First-principles data

We ran MACE-MPA-0 (machine-learned potential) on Ir3Si4 (space group R-3m) and found that its compression modulus is 200 GPa.

We ran rigid-ion Morse (force field) on TiGeSi2O8 (space group Pm) and found that its compression modulus is 280 GPa.

When Pt2NiPdSe8 (space group P-1) is calculated with rVV10, the compression modulus is 60 GPa.

We ran r²SCAN on Ag7Cu (space group Cmmm) and found that its compression modulus is 107 GPa.

We ran MACE-MPA-0+D3(BJ) (machine-learned potential) on BaGa2HfO6 (space group R-3) and found that its compression modulus is 98 GPa.

When Mg2Zn3S3Te2 (space group R3m) is calculated with MACE-MPA-0 (machine-learned potential), the compression modulus is 48 GPa.

We ran GGA-PBEsol on AgCu2Al4 (space group R-3m) and found that its compression modulus is 96 GPa.

We ran MACE-MPA-0 (machine-learned potential) on Cr3GaN (space group Cmcm) (on the lattice of Ti3GaN) and found that its compression modulus is 54 GPa.

When Hf2MnIn (space group P4/mmm) is calculated with r²SCAN, the compression modulus is 134 GPa.

We ran r²SCAN on Ba2AlO4 (space group I4/mmm) and found that its compression modulus is 97 GPa.

When Y2OsNiGe4 (space group Amm2) is calculated with HSE06, the compression modulus is 109 GPa.

When La4Si2O (space group I4/mmm) is calculated with MACE-MPA-0 (machine-learned potential), the compression modulus is 59 GPa.

We ran HSE06 on La4Ge2SSe (space group Cmmm) and found that its compression modulus is 67 GPa.

We ran PET-MAD-S 1.6 (machine-learned potential) on AuBGeS4 (space group I-4) and found that its compression modulus is 66 GPa.

We ran GGA-PBEsol on LiCN (space group Pnma) and found that its compression modulus is 8 GPa.

We ran r²SCAN on Cr3Ir (space group Pm-3m) and found that its compression modulus is 303 GPa.

When Rh5Al3 (space group Cmmm) is calculated with PET-MAD-S 1.6 (machine-learned potential), the compression modulus is 205 GPa.

When NaScRuH6 (space group F-43m) is calculated with SevenNet-0 (machine-learned potential), the compression modulus is 71 GPa.

When ScAgZnAl (space group F-43m) is calculated with HSE12, the compression modulus is 94 GPa.

We ran PET-MAD-S 1.6 (machine-learned potential) on RaAs2O6 (space group P-31m) and found that its compression modulus is 107 GPa.

When Ni7SnAl4 (space group P-3m1) is calculated with SevenNet-l3i5 (machine-learned potential), the compression modulus is 157 GPa.

When Ca2Ni2Cu (space group Immm) is calculated with SevenNet-l3i5 (machine-learned potential), the compression modulus is 65 GPa.

We ran r²SCAN on Sr2In6Ge (space group P-3m1) and found that its compression modulus is 42 GPa.

We ran r²SCAN on ordered NaBr0.5I0.5 (space group P4/mmm) and found that its compression modulus is 19 GPa.